First-principles data

At the r2SCAN meta-GGA level, hexagonal Cu<sub>2</sub>Ni<sub>3</sub>La (P6/mmm, #191) (-1.2% (0001) biaxial strain) shows a strain component in the direction normal to (0001) of 0.826 %.

At the r2SCANh level, monoclinic Zn<sub>2</sub>Li<sub>2</sub>AsP (Cm, #8) (+1.2% uniaxial deformation along [100]) shows a theoretical minimum direct band gap of 1.926 eV.

At the PBEsol+D3 level, monoclinic NaF<sub>2</sub> (C2/m, #12) shows a mean atomic volume of 12.6 Å³ per atom.

At the r2SCAN meta-GGA level, MoSi2-type AlAu<sub>2</sub> (+3% (110) biaxial strain) shows a mean atomic volume of 16.7 Å³ per atom.

According to DD-RSH-CAM, rhombohedral Sr<sub>2</sub>KO<sub>6</sub>I (R-3, #148) (+0.75% (11-20) biaxial strain) has a theoretical minimum direct band gap of 7.438 eV.

According to PET-OMAD-S (machine-learned potential), cubic GaCu<sub>4</sub>Sc (F-43m, #216) has a longitudinal sound velocity v<sub>l</sub> (polycrystalline) of 4.957 km s⁻¹, a shear sound speed (polycrystalline) of 2.640 km s⁻¹ and a Debye temperature from elastic constants of 369.6 K.

At the LDA (VWN) level, cubic CdIr<sub>7</sub> (Fm-3m, #225) (remark: doubtful) shows a D(E) averaged from about 0.2 eV below to about 0.2 eV above E<sub>F</sub> of 0.818 states/eV per atom.

At the PET-OMAD-S (machine-learned potential) level, monoclinic ZnPb<sub>3</sub>Te<sub>4</sub> (C2/m, #12) shows an enthalpy of formation of -0.30 eV/atom.

According to GAM, TaW2MoCo2 (Fmm2) (on the lattice of TaNb2MoCo2) has a D(E) averaged from about 0.2 eV below to about 0.2 eV above E<sub>F</sub> of 0.995 states/eV per atom.

At the r2SCAN meta-GGA level, tetragonal SnCsI<sub>3</sub> (I4/mcm, #140) shows an enthalpy of formation of -1.21 eV/atom.

According to SevenNet-0 (machine-learned potential), WVN (C2/m) has a VRH shear modulus G of 82.04 GPa, an isotropic Young's modulus in the Voigt–Reuss–Hill (VRH) scheme of 229.6 GPa, a Poisson's ratio (Hill) of 0.399, a longitudinal sound velocity v<sub>l</sub> (polycrystalline) of 6.385 km s⁻¹, a shear sound speed (polycrystalline) of 2.613 km s⁻¹ and a Debye temperature from elastic constants of 390.6 K.

According to r2SCAN+D3(BJ), RbScF2BrCl (I4/mmm) (remark: doubtful) has a CBM effective mass of 1.72 m0.